Simulation summary

When Ir2InP (Pmmn) is calculated with r2SCAN, the shear elastic modulus is 77 GPa and the modulus of elasticity is 204 GPa.
We ran r²SCAN+U on FeCr(BO3)2 (R-3) and found that its shear elastic modulus is 114 GPa and its modulus of elasticity is 288 GPa.